Calculated properties

| Compound | Space group | Case | Functional | Remark | Result | measured |
|---|---|---|---|---|---|---|
| Ag2GeSiTi2 | No. 31 | (100)-oriented surface, 5.7 Å film | GGA-PBEsol | - | density of states within about 0.2 eV of the Fermi level 0.900 states/eV per atom | - |
| CuPt-ordered GaAlAs2 | R3m | (11-20) surface, 12.0 Å film | BLYP | - | electron affinity 3.68 eV | - |
| orthorhombic NiGe | Pnma | (001) surface, 5.7 Å film | GGA-PBEsol | - | work function 4.41 eV | - |
| indium gallium selenide In5GaSe6 | No. 8 | - | LDA | doubtful: the gap is so narrow that the bands may be inverted | electron effective mass 0.06 electron masses | - |
| Zn2HfO4 | Fd-3m | Y substituting for Hf, 1 in 4 | GGA-PBE | - | lattice constant a 8.815 Å; mean distance from the doped site to its 4 nearest neighbours 2.136 Å; change in volume per atom 1.530 % | - |
| vanadium niobium oxide VNbO4 | No. 14 | (010)-oriented surface, 9.4 Å film | GGA-PBEsol | - | surface energy 0.99 J/m² | - |
| MoS2Te2W | No. 6 | - | PBE+D3(BJ) | - | density of states within about 0.4 eV of the Fermi level 0.306 states/eV per atom | - |
| Cd3S2Se | No. 8 | - | PW91 | - | theoretical widest gap near the Fermi level 0.930 eV; theoretical gap between filled and empty levels 0.930 eV | - |
| In5P3Sb2 | Imm2 | (100) surface, 4.3 Å film | r²SCAN | - | ionization energy 5.37 eV | - |
| AlGa5N4P2 | No. 156 | - | GGA-PBE | - | lattice constant a 3.413 Å; lattice constant c 17.05 Å | - |
| Cd3HgS2Se2 | No. 8 | (010)-oriented surface, 10.8 Å film | PET-OMAD-S+D3(BJ) (machine-learned potential) | - | surface energy 0.52 J/m² | - |
| CdS | P63/mmc | (10-10) surface, 9.9 Å film | r²SCAN | - | electron affinity 4.90 eV | CdS (P63mc): electron affinity = 4.5 eV (approximate value) |
| strontium tin phosphide SrSnP | No. 129 | neutral V_{Sr}, 24-atom cell | r²SCAN | doubtful: the average over energy may be far from the value at the Fermi level itself, and can even change the other way | density of states within about 0.4 eV of the Fermi level 0.292 states/eV per atom | - |
| CO4Si | No. 9 | (010)-oriented surface, 7.8 Å film | PBE+D3 | doubtful: it includes the strain energy of another functional's geometry | surface energy -0.07 J/m² | - |
| As4Ga2In3Sb | No. 44 | (100)-oriented surface, 4.2 Å film | GGA-PBEsol | - | electron affinity 3.98 eV | - |
| AsI6Sb | No. 146 | isolated sheet, 1 layer | r²SCAN+D3(BJ) | - | ionization energy 6.23 eV | - |
| alpha-GeTe | No. 160 | (11-20)-oriented surface, 6.2 Å film | GGA-PBEsol | - | electron affinity 4.41 eV | GeTe (R3m): electron affinity = 4.2 eV (2e+20 carriers per cm³, from Al-Al2O3-GeTe junction, tunnelling) |
| ordered In0.4Ga0.6P | No. 8 | Pb_{Ga} (site 3 of 3), 11.1% Pb | mBJ | doubtful | net spin moment of the cell 0.495 μB; largest spin moment on one atom 0.053 μB | - |
| indium aluminum nitride In2AlN3 | No. 156 | neutral V_{In} (site 3 of 4), 36-atom cell | r²SCAN | doubtful | largest spin moment on one atom 0.632 μB | - |
| Cd3SeTe2 | No. 156 | neutral V_{Te} (site 4 of 4), 36-atom cell | GGA-PBEsol | - | mean outward shift of the defect site's first shell of neighbours -0.465 Å; largest shift of a host atom 0.876 Å | - |
| pyrite-type CuS2 | - | (001)-oriented surface, 8.6 Å film | LDA | - | density of states within about 0.2 eV of the Fermi level 0.546 states/eV per atom | - |
| WCTe | Cmc21 | sheet, 1 layer | LDA | - | work function 4.47 eV | - |
| C2SiTa | No. 160 | - | GGA-PBEsol | - | density of states within about 0.4 eV of the Fermi level 0.339 states/eV per atom | - |
| Sn2GeSe6 | - | neutral Sn vacancy in a sheet, 27-atom cell | PBE+D3(BJ) | doubtful | ionization energy 5.38 eV | - |